Simulation summary

## Si$_2$CGe (010) surface (space group Cm, no. 8), 6.9 Å film
PBE results
conduction band minimum below the vacuum level: 4.63 eV